* wurtzite AlN (space group P63mc), C on N's site next to Zr on Al's site, charge -1, spin 1/2, about Cs symmetry, nucleus: Al with 1 C at 1.91 Å and 3 N at 1.91 to 1.93 Å, 3.29 Å from the atom with the most spin: HSE06 hybrid DFT (remark: rough, as it's sensitive to the k-mesh; the isotropic part lacks core polarization) isotropic ²⁷Al HFCC 26.6 MHz, ²⁷Al anisotropic hyperfine constant b (A∥ = a + 2b) 1.84 MHz
* α-Al2O3 (space group R-3c), interstitial Rh, charge +1, spin 1, about S6 symmetry, nucleus: Al with 6 O at 1.83 to 2.06 Å, 2.84 Å from the atom with the most spin, mean of 6 alike: PBEsol on HSE06 geometries (remark: the isotropic part lacks core polarization) isotropic ²⁷Al HFCC -1.56 MHz, ²⁷Al anisotropic hyperfine constant b (A∥ = a + 2b) 0.64 MHz